First-principles data

HfTaSi2 (P4/mmm) was studied in DFT-PBEsol, where its density of states within about 0.2 eV of the Fermi level equals 0.526 states/eV per atom, its mean Fermi velocity equals 4.854 10⁵ m/s, its shear modulus (Hill average) equals 59.61 GPa, its Young's modulus (Hill average) equals 157.7 GPa, its elastic constant C11 equals 225.5 GPa and its elastic constant C12 equals 176.0 GPa.

Cd₂SeTe (R3̄m, rhombohedral) (uniaxial strain ε = -1.2% along [0001]) was studied in WC, where its density of states within about 0.2 eV of the Fermi level equals 0.341 states/eV per atom and its mean Fermi velocity equals 4.499 10⁵ m/s.

Within WC, elemental silver is found to have a density of states within about 0.2 eV of the Fermi level of 0.276 states/eV per atom and a mean Fermi velocity of 13.86 10⁵ m/s.

Within DFT-PBEsol, Ti3SeS2 (Cm) (+1.6% uniaxial strain along [100], other dimensions held) (remark: doubtful) is found to have a density of states within about 0.2 eV of the Fermi level of 0.191 states/eV per atom.

MoReS₂Se₂ (P6̄m2, hexagonal) (-0.5% (0001) biaxial strain) was studied in DFT (LDA), where its density of states within about 0.2 eV of the Fermi level equals 0.438 states/eV per atom.

Within DFT-r2SCAN, Heusler LiPd2Ge (Fm-3m) is found to have a density of states within about 0.2 eV of the Fermi level of 0.418 states/eV per atom, a mean Fermi velocity of 7.678 10⁵ m/s, a shear modulus (Hill average) of 30.25 GPa, a Young's modulus (Hill average) of 84.40 GPa, an elastic constant C11 of 143.3 GPa and an elastic constant C12 of 129.8 GPa.

chromium orthoniobate (Cmmm, orthorhombic) was studied in PW91, where its density of states within about 0.2 eV of the Fermi level equals 0.175 states/eV per atom, its spin polarisation near the Fermi level equals 85.26 % and its largest spin moment on one atom equals 2.576 μB.

PbSiGe₂ (R3m, rhombohedral) (in the unit cell of SnSiGe₂) was studied in LDA+SOC, where its density of states within about 0.2 eV of the Fermi level equals 0.128 states/eV per atom.